DFT results

Q: What does rVV10 give for C18H4I4N4S4 (P-1) (at 2 GPa)?
A: The calculated E_g^dir is 1.241 eV.

Task: estimate the LDA+SOC result for CCl4 (I-42m).
Answer: calculated E_g^dir 4.422 eV

Task: estimate the vdW-DF3-opt1 result for double perovskite Ba2YSbO6 (Fm-3m) (under +2.25% shear between [110] and [001]).
Answer: calculated E_g^dir 3.943 eV

Task: estimate the r²SCANh result for Cu2InAlSe4 (Aem2).
Answer: calculated E_g^dir 0.616 eV

Q: What does r2SCAN meta-GGA give for Mg3Cd2ZnTe6 (P3m1)?
A: The calculated E_g^dir is 1.562 eV.

Q: What does HSE06 hybrid DFT give for BaCaCd4As4 (Cmmm)?
A: The calculated E_g^dir is 0.155 eV and the median energy of optical transitions is 2.925 eV.

Q: What does mBJ give for Sn3SiO8 (C222)?
A: The calculated E_g^dir is 3.452 eV.

Q: What does HSE06+D3(BJ) give for C4H6O4 (P21/c)?
A: The calculated E_g^dir is 5.309 eV.

Task: estimate the evGW0@r²SCAN result for B2 CsBr (-1.6% (110) biaxial strain).
Answer: calculated E_g^dir 7.330 eV
When unstrained CsBr (Pm-3m) is measured, the band gap is 7.5 eV (mean value).

Q: What does CAM-B3LYP give for Na2ScPSe2S2 (P2/m)?
A: The calculated E_g^dir is 4.444 eV.

Q: What does r2SCAN meta-GGA give for CaGe2O5 (P-1) (-2.25% biaxial strain in the (001) plane, other dimensions held)?
A: The calculated E_g^dir is 3.743 eV.

Q: What does HISS give for ZrTeClI (R3m)?
A: The calculated E_g^dir is 1.642 eV and the hole conductivity effective mass (directional harmonic mean) is 0.691 m_0.

Q: What does GW (G0W0 from HSE06) give for Xe (Im-3m) (at 1 GPa)?
A: The calculated E_g^dir is 9.518 eV and the median energy of optical transitions is 13.11 eV.
Experiment gives Xe (fcc, Fm-3m) at ambient pressure a band gap of 9.3 eV.

Task: estimate the HSE06 hybrid DFT result for CuAgAl2S3Te (Cm).
Answer: calculated E_g^dir 2.017 eV

Q: What does GW (G0W0 from PBE) give for Ge2SnSiO8 (Imm2)?
A: The calculated E_g^dir is 3.969 eV.

Q: What does HSE06+D3 give for Sb4SeSTe4 (Pm)?
A: The calculated E_g^dir is 0.513 eV and the hole conductivity effective mass (directional harmonic mean) is 0.190 m_0.

Task: estimate the GLLB-SC result for SiTe (Cmc21) (-0.75% [001] uniaxial strain).
Answer: calculated E_g^dir 1.202 eV

Task: estimate the DD-RSH-CAM result for CsMgBiCl6 (P312) (at 3 GPa).
Answer: calculated E_g^dir 6.194 eV and median energy of optical transitions 11.65 eV

Task: estimate the r2SCAN meta-GGA result for Mg8SSe7 (P3m1) (-4.5% biaxial strain in the (0001) plane).
Answer: calculated E_g^dir 3.267 eV

Q: What does r²SCAN+D3(BJ) give for Mo2VReS8 (Imm2) (+2.4% (010) biaxial strain)?
A: The calculated E_g^dir is 0.843 eV.

Task: estimate the DFT (PBEsol) result for Au2ZnSiS3Se (Cm) (remark: doubtful: it relaxed to a cell whose proportions differ from the given one's by over 8%).
Answer: calculated E_g^dir 1.056 eV

Q: What does DD-RSH-CAM give for Ca2Ti2SnO8 (C2/m) (-1.5% [001] uniaxial strain)?
A: The calculated E_g^dir is 6.669 eV.

Q: What does GW (G0W0 from HSE06) give for LiBSe2 (I-42d)?
A: The calculated E_g^dir is 3.341 eV and the median energy of optical transitions is 7.377 eV.

Task: estimate the HSE06 hybrid DFT result for CaZrNb2O8 (I-4m2) (under +1.5% shear between [110] and [001]).
Answer: calculated E_g^dir 4.821 eV, median energy of optical transitions 9.709 eV, E_strain -0.004 meV/atom and shearing stress (τ) 0.310 GPa

Task: estimate the HSE06+D3(BJ) result for Nb2Sn3S10 (C2/m).
Answer: calculated E_g^dir 0.597 eV and hole conductivity effective mass (directional harmonic mean) 0.716 m_0

Q: What does GW (G0W0 from r²SCAN) give for Ga2F3 (C2/m)?
A: The calculated E_g^dir is 4.511 eV and the median energy of optical transitions is 7.575 eV.

Q: What does rev-vdW-DF2 give for TeBr (C2/m)?
A: The calculated E_g^dir is 0.828 eV.

Q: What does CAM-B3LYP give for KLiTlSb (R3m)?
A: The calculated E_g^dir is 3.084 eV.

Q: What does r2SCAN meta-GGA give for SnGe4SiN8 (I-4)?
A: The calculated E_g^dir is 2.296 eV.

Task: estimate the GW (G0W0 from r²SCAN) result for Cd3S2Se (P63mc) (at 2 GPa).
Answer: calculated E_g^dir 1.931 eV and median energy of optical transitions 6.727 eV

Task: estimate the PBE0 result for BeSe2 (Pnnm) (under 2 GPa).
Answer: calculated E_g^dir 2.021 eV

Task: estimate the HSE06+D3(BJ) result for C5H7N11O6 (P-1) (under 1 GPa) (remark: doubtful: the cell isn't fully relaxed).
Answer: calculated E_g^dir 3.134 eV and hole conductivity effective mass (directional harmonic mean) 6.775 m_0